Within TASK, Sc2Mo2C3(001) [C2/m] (5.2 Å thick layer) is found to have a WF of 4.1 eV.
Within r²SCAN, Sc2Au3Ag(110) [P4mm] (12.4 Å thick layer) is found to have a WF of 4.2 eV.
Within HSE06, a (100) slab of Zr2AlSi2 (≈8-Å-thick layer, indices in the ordered crystal's lattice basis) is found to have a WF of 4.2 eV.
BaPd2InAl(100) [P4/nmm] (9.1 Å thick layer) was studied in LDA, where its WF equals 3.6 eV.
Zr2TiSi2(100) [P4/mbm] (3.4 Å thick layer) was studied in LDA, where its WF equals 3.9 eV.
Pd2Ni6N(111) [Fm-3m] (16.9 Å thick layer) was studied in r²SCAN, where its WF equals 5.2 eV.
SrPdIn4(100) [P21/m] (13.2 Å thick layer) was studied in PBEsol, where its WF equals 3.5 eV.
Within r²SCAN, TiNb4Mo5(110) [P4/mmm] (4.5 Å thick layer) is found to have a WF of 4.4 eV.
Within r²SCAN+SOC, YScPd4Sn2(11-20) [R-3m] (9.3 Å thick layer) is found to have a WF of 3.7 eV.
Within BEEF-vdW, Ta2WMn(001) [Pmma] (8.8 Å thick layer) is found to have a WF of 5.0 eV.
Within PBEsol, Ru5Ni3(11-20) [P3m1] (6.6 Å thick layer) is found to have a WF of 4.6 eV.
Within rev-vdW-DF2, an ultrathin sheet of HfZrTaS6 [P312] (2-layer) is found to have a WF of 5.5 eV.